Cs3 O8 Sc1 V2 (P-3m1, no. 164) by CHGNet 0.3.0 (machine-learned potential) -> V/N 18.8 Å^3/atom
double perovskite Cs2NaScF6 by LDA -> highest Γ-point phonon frequency of the simulation cell 499.2 1/cm
ordered InTe0.25Se0.5S0.25, atomically thin sheet by PBE0@PBE (remark: doubtful) -> ionization potential (IP) 6.69 eV
SrMgO4 (P21/c) by PBE (remark: doubtful: it includes the strain energy of another functional's geometry) -> E_f -1.75 eV/atom